Computed values

According to r²SCAN, the (001) surface of rutile VO2 (P42/mnm) (4.2 Å film) has a maximum site-projected spin moment of 0.916 Bohr magnetons. At the PET-OMat-S (machine-learned potential) level, trigonal LaZrNi$_{2}$Ge$_{2}$ (P$\bar{3}$m1, #164) shows a lowest zone-center optical phonon frequency (negative if imaginary) of 44.87 cm⁻¹. According to GFN1-xTB (tight binding), a neutral S vacancy in NbW3S2Se6 (Imm2) (24-atom cell) has a DOS within ~0.4 eV of E$_{F}$ of 0.220 states/eV per atom. According to PBEsol, a Va$_{Bi}$ (q = 0) center in triclinic BiGaO$_{3}$ (P$\bar{1}$, #2) (supercell size: 30 atoms) (remark: doubtful: it relaxed to a cell whose proportions differ from the given one's by over 8%) has a theoretical maximum gap around the Fermi energy of 2.659 eV and a theoretical gap between the highest occupied and lowest unoccupied levels of 0.067 eV. According to PET-OMAD-S (machine-learned potential), monoclinic Ba$_{2}$MgAgAl$_{4}$ (C2/m, #12) has a bulk modulus of 36 GPa. According to r²SCAN, Mg5HfAg4 (P4/mmm) has a DOS within ~0.4 eV of E$_{F}$ of 0.424 states/eV per atom. At the HSE06 level, a Ge$_{Nb}$ center in triclinic niobium pentoxide (P$\bar{1}$, #2) (1 of 8 replaced) shows a theoretical maximum gap around the Fermi energy of 2.917 eV, a theoretical gap between the highest occupied and lowest unoccupied levels of 2.917 eV, a total spin moment per cell of 1 Bohr magnetons and a maximum site-projected spin moment of 0.820 Bohr magnetons. Measurements on undoped Nb2O5 (phase not stated) find a band gap of 3.49 eV. According to r²SCAN, the tetragonal TaPd$_{5}$Al$_{4}$(110) surface (P4/mmm, #123) (d$_{slab}$ = 6.3 Å) has a γ$_{surf}$ of 1.51 J/m².